Simulation summary

[r²SCAN] CaLaAg₄Si₄ in P4/mmm, no. 123, substitutional Sb impurity at the Si site (site 1 of 2), on 1 of 16 sublattice sites: density of states within about 0.4 eV of the Fermi level = 0.260 states/eV per atom